Calculated properties

AgAuZr₄ in P4/mmm, tetragonal by r²SCAN -> single-crystal elastic constant C11 175 GPa, single-crystal elastic constant C12 70.7 GPa, single-crystal elastic constant C13 103 GPa, single-crystal elastic constant C33 147 GPa, single-crystal elastic constant C44 66.6 GPa, single-crystal elastic constant C66 36.8 GPa
AsLa₆Sb₂Se₃ in C2/m, monoclinic by r2SCAN+rVV10 -> single-crystal elastic constant C11 153 GPa, single-crystal elastic constant C12 22.3 GPa, single-crystal elastic constant C13 25.5 GPa, single-crystal elastic constant C22 116 GPa, single-crystal elastic constant C23 65.9 GPa, single-crystal elastic constant C33 110 GPa
P₃S₄Sc₈ in C2/m, monoclinic by r²SCAN -> single-crystal elastic constant C46 0.6 GPa
GaMgPt₂ in I4/mmm, tetragonal by r²SCAN -> single-crystal elastic constant C11 227 GPa, single-crystal elastic constant C12 171 GPa, single-crystal elastic constant C13 127 GPa, single-crystal elastic constant C33 237 GPa, single-crystal elastic constant C44 75.7 GPa, single-crystal elastic constant C66 129 GPa